Computed values

orthorhombic perovskite BaTiO₃, +1.5% isotropic strain within the (010) plane / PET-OMat-S+D3(BJ) (machine-learned potential) / ΔE vs. the undeformed cell 5.282 meV/atom / mean biaxial stress (tension positive) 4.123 GPa
SnCuO2 (space group P4mm) / PBE+D3 / density of states within about 0.2 eV of the Fermi energy 0.370 states/eV per atom / average Fermi velocity 3.668 10⁵ m/s
Rb₂KAsF₆ (space group Fm3̄m) / HSEsol / calculated bandgap energy 5.86 eV
rutile-type SiO₂ / revPBE / structural energy difference relative to the P3221 form 255.0 meV/atom
AuCo4GaS8 (space group F-43m), at 4 GPa / GGA-PBE / volume per atom 15.7 A^3/atom
In₂GaAlP₄ (space group P3m1) / GGA-PBEsol / calculated minimum vertical band gap 0.619 eV
antifluorite Mg₂Si / MACE-MPA-0 (machine-learned potential) / lowest ω_opt(Γ) (< 0 if imaginary) 215.2 cm^-1
BaSrTi₂O₆ (space group Amm2), +3% isotropic strain within the (001) plane / GGA-PBE / volume per atom 13.2 A^3/atom